DFT results

Lu-Ni-Al compound Lu<sub>2</sub>Ni<sub>2</sub>Al (Immm), (110) top surface, current in that plane and perpendicular to [1-11], single crystal with fully diffuse surfaces by r²SCAN + a Boltzmann size-effect model (remark: not checked against measurements; its bulk resistivity comes from a calculation that missed its lab check) => line resistivity at 295 K (5 nm CD, aspect ratio 1) 67.6 μΩ·cm, line resistivity at 295 K (10 nm CD, aspect ratio 1) 47.2 μΩ·cm, line resistivity at 295 K (20 nm CD, aspect ratio 1) 37.0 μΩ·cm
Lu-Au-In compound Lu<sub>2</sub>Au<sub>2</sub>In (P4/mbm), (111) top surface, current in that plane and perpendicular to [10-1], single crystal with fully diffuse surfaces by RPBE + a Boltzmann size-effect model (remark: not checked against measurements; its bulk resistivity comes from a calculation that missed its lab check; the phonons aren't converged; the lattice has imaginary phonons at 295 K in one or more functionals) => line resistivity at 295 K (5 nm CD, aspect ratio 1) 98.2 μΩ·cm, line resistivity at 295 K (10 nm CD, aspect ratio 1) 73.2 μΩ·cm, line resistivity at 295 K (20 nm CD, aspect ratio 1) 61.5 μΩ·cm
LuAlSi (Cmcm), (010) top surface, current in that plane and perpendicular to [100], single crystal with fully diffuse surfaces by r²SCAN + a Boltzmann size-effect model (remark: not checked against measurements; its bulk resistivity comes from a calculation that missed its lab check) => line resistivity at 295 K (5 nm CD, aspect ratio 1) 55.9 μΩ·cm, line resistivity at 295 K (10 nm CD, aspect ratio 1) 34.2 μΩ·cm, line resistivity at 295 K (20 nm CD, aspect ratio 1) 23.3 μΩ·cm
Ca2Pt2Cd (Immm), (110) top surface, current in that plane and perpendicular to [1-11], single crystal with fully diffuse surfaces by r²SCAN + a Boltzmann size-effect model (remark: not checked against measurements; its bulk resistivity comes from a calculation that missed its lab check) => line resistivity at 295 K (5 nm CD, aspect ratio 1) 51.0 μΩ·cm, line resistivity at 295 K (10 nm CD, aspect ratio 1) 30.9 μΩ·cm, line resistivity at 295 K (20 nm CD, aspect ratio 1) 20.9 μΩ·cm